First-principles data

[optB88-vdW//rev-vdW-DF2] CH3CHCH2* ⟶ CH2CHCH2* + H* on a 5.1 nm⁻² Cl-precovered, Si-terminated IrSi(011) surface (b < a < c), 1.57 nm² cell (remark: not checked against measurements): surface reaction energy ΔE, each adsorbate in its own cell = -0.03 eV
[rev-vdW-DF2] pristine Ru(0001) slab, band of the symmetric C-H stretch of CH3 bonded to O (one mode per cell) at the reacting site before the step OMe* → O* + CH3* (earlier: OMe is adsorbed alone), 1.0 nm² cell (remark: not checked against measurements): IR band intensity per simulation cell (electric field along the surface normal) = 20 km/mol
[r2SCAN+rVV10] OH-terminated anatase TiO2(001) (4.7 terminal OH nm⁻²), C atom (in C6H16N2Ti; bonded to 3 H and C; one of 2 alike) of the adsorbed product of the step O-H* + O-Ti(NEtMe)3* → (O)2Ti(NEtMe)2* + HNEtMe (earlier: Ti(NEtMe)4 binds at O-H and loses NEtMe as HNEtMe), coverage 0.78 per nm² (remark: the real surface's full reconstruction is left out; the product may have lower forms): C-H bond distance = 1.09 Å, carbon–carbon bond length = 1.53 Å, vertical distance above the highest heavy atom of the adsorbate-free surface = 4.5 Å
[r2SCAN with half a core hole] amorphous In-Ga-Zn oxide (In:Ga:Zn = 10:1:1), O atom (neighbours In at 2.08 Å (which has 3 O), In at 2.12 Å (5 O), In at 2.26 Å (5 O), In at 2.52 Å (6 O); 2.87 Å from the defect) at an O vacancy (charge 0; the missing O was bonded to 4 In; nearest metals In at 1.4 Å, In at 2.1 Å, In at 2.2 Å, In at 2.5 Å and In at 3.8 Å), 1 eV broadening, energy scale calibrated to ZnO's measured peak (remark: such values missed their lab check; a learned potential made the glass; it may ionize in a larger cell): O K-edge onset energy (σ = 0.25 Mb) = 530.86 eV, centroid energy of the O K-edge absorption spectrum between 528 and 548 eV = 538.03 eV, E_peak (O K-edge XAS, peak 1 of 3) = 532.8 eV, O K-edge XAS peak position (peak 2 of 3) = 535.7 eV, position of the 3rd of 3 oxygen K-edge X-ray absorption peaks = 538.6 eV
[r2SCAN+rVV10] Al,Mo-codoped polar orthorhombic HfO2 (Pca2₁) with 12.5% Al and 6.25% Mo on the cation sites, stress-free, one quasi-random Hf26Al4Mo2O64 cell, lowest unconstrained path found for polarization reversal in 32 formula units (remark: not checked against measurements; the path passes a structure below both polar states; the saddle is unconfirmed): polarization reversal barrier = 4.9 meV per formula unit
[ωB97X-D3(BJ)] gaseous TeMePh⁻, doublet, in loosely held pieces, anion of: methyl(phenyl)tellurium (remark: the ion is at best metastable): charge on the Te atom from Hirshfeld population analysis (HPA) = -0.56 e, Te Hirshfeld spin population = 0.00
[r2SCAN on r2SCAN+rVV10 geometries] amorphous HfO2 with 6.7 F per nm², intact adsorbed CHF3, coverage 0.84 per nm² (remark: one small patch, and a learned potential made the glass; the surface is metastable, as it has a lower form): ΔE_vac relative to the adsorbate-free surface = -0.02 eV
[HSE06-D3(BJ)//r2SCAN+rVV10] amorphous-phase Al2O3 with a clean, unfunctionalized surface, etch step CH3F(g) → CH3 (on 1 O) + F (on 1 Al), with the surface's O-Al and O-Al formed, and O-Al parted (CH3F breaking its C-F bond), 1.11 nm² cell (remark: not checked against measurements; one patch of a glass that a learned potential made): pre-reaction adsorption energy (negative = favorable) = -0.83 eV, E(product) − E(separated reactants) = -2.05 eV